Calculated properties

| crystal | space group | case | method | remark | result |
|---|---|---|---|---|---|
| lutetium-doped wurtzite Al0.83Sc0.17N (16.7% of cation sites) | - | stress-free, Al32Sc8Lu8N48 SQS supercell, one configuration | PBEsol | the same calculation in r2SCAN+rVV10 missed its lab check | electromechanical coupling factor kt² 19.6 % |
| diamond-cubic Ge | Fd-3m | Ru on a lattice site (Ru_Ge) | HSE06 | a further charge may be stable; this method missed its lab check | highest stable defect charge state 0.00 e; lowest stable charge state -1 e |
| H-covered 4H-SiC(000-1) surface with steps one bilayer high | - | reaction H* + H* → H2(g) (recombinative desorption) at two neighbouring atoms of a step's edge (Si-H and Si-H), cell cross-section 2.62 nm² parallel to the surface | transition-state theory on RPBE//r²SCAN+rVV10 | r2SCAN+rVV10 missed its lab check on barriers; a spin crossing wasn't calculated | common logarithm of the reaction rate constant over the barrier (s⁻¹) at T = 1100 °C 4.1; common logarithm of the reaction rate constant over the barrier (s⁻¹) at T = 1350 °C 5.7; common logarithm of the reaction rate constant over the barrier (s⁻¹) at T = 1600 °C 6.9 |
| Cu | Fm-3m | Al on a lattice site (Al_Cu) | r²SCAN | - | Ω_rel (supercell size: 216 sites) 2.6 Å^3; nearest defect atom–Cu distance 2.55 Å; Bader charge of the Al defect atom 1.75 e |
| the aqueous cleavage of the Si-O bond of Si(OH)2F-OSi(OH)3 (a cluster model of SiO2) by HF with HCl | - | 3 further explicit waters, etchant at 1 mol/L, its parts already together, associative path | ωB97M-V/SMD//B3LYP-D4 | this method missed its lab check | ΔE_elec of the product complex vs. separated reactants -75.0 kJ/mol |
| alpha-Al2O3 | R-3c | interstitial Rh atom (Rh_i), charge state +3 | r²SCAN | - | q_Bader(Al) for one atom 1.1 Å from the defect center 2.48 e; mean Bader charge on 3 O atoms at 1.6 Å from the defect centre -1.53 e; mean Bader charge on 3 O atoms at 2.7 Å from the defect centre -1.69 e; mean Bader charge on 3 O atoms at 2.8 Å from the defect centre -1.41 e; mean Bader charge on 3 Al atoms at 3.1 Å from the defect centre 2.51 e; q_Bader(Al) for one atom 3.4 Å from the defect center 2.49 e |
| Si(100)(2×1) with two Cl atoms per dimer (one on each Si) | - | etch step (*Ge)2(*GeCl)SiCl + HCl(g) → (*Ge)(*GeCl)SiCl2 + *GeH (HCl breaking the Si-Ge back bond; Ge in place of three of the site's Si neighbours), computational cell spanning 1.18 nm² in the surface plane | r²SCAN+rVV10 | - | Δμ_z per cell (TS − initial surface, z pointing out of the surface) -0.05 e Å; Hirshfeld charge on the reacting Ge atom at the transition state 0.05 e; Hirshfeld charge on the reacting Si atom at the transition state 0.16 e; Hirshfeld charge on the reacting Cl atom at the transition state -0.15 e; Hirshfeld charge on the reacting H atom at the transition state -0.04 e; change in surface-normal dipole per cell with products adsorbed vs. the pre-reaction surface (outward positive) 0.00 e Å |
| MoSi2 | I4/mmm | freestanding [001]-oriented nanowire, 1.02 nm in diameter,, 48-atom Mo16Si32 repeat unit | r²SCAN | not checked against measurements | energy ΔE above the bulk crystalline phase (T = 0 K) 0.771 eV/atom; effective surface energy γ_eff at 0 K (excess energy per nominal area) 2.36 J m-2 |
| elementary step cyclo[CH2CH2CH2CH2CHCH]* → cyclo[CH2CH2CH2CHCHCH]* + H* on the Mo(111) surface | - | - | rev-vdW-DF2 | this method missed its lab check | activation energy from the adsorbed reactant 0.28 eV; TS energy vs. gas-phase reactant -1.32 eV |
| t-ZrO2:Ba (P42/nmc) with 3.12% Ba on the cation sublattice and 1.56% charge-compensating V_O on the O sublattice | - | in-plane cell vectors of the polar phase's (111) plane scaled by +2% biaxial strain, own orientation of lowest energy, one special quasi-random Zr31BaO63 cell | r²SCAN+rVV10 | not checked against measurements; the tetragonal cell is distorted, and is tetragonal only on average | direction-averaged optical permittivity 5.03 |
| clean InP(001) with the (2×4) mixed-dimer reconstruction | - | reaction In(CH3)3(g) → In(CH3)2* + CH3* (dissociative adsorption; In(CH3)2 goes to the P atom and CH3 to the In atom) at the two atoms of one dimer (bare In and bare P), cell cross-section 2.77 nm² parallel to the surface | RPBE//r²SCAN+rVV10 | r2SCAN+rVV10 missed its lab check on barriers | E_a (relative to the adsorbed state) 0.26 eV; saddle-point energy relative to the separated reactants 0.11 eV; energy barrier of the reverse step 0.78 eV |
| gaseous PtMe3(OH) | - | name: hydroxotrimethylplatinum | ωB97M-V//ωB97X-D3(BJ) | - | ΔE_relax (cation, neutral geometry → rearranged cation geometry) -1.11 eV; energy of the optimised anion (weakly bound fragments) relative to the anion at the neutral geometry -1.38 eV |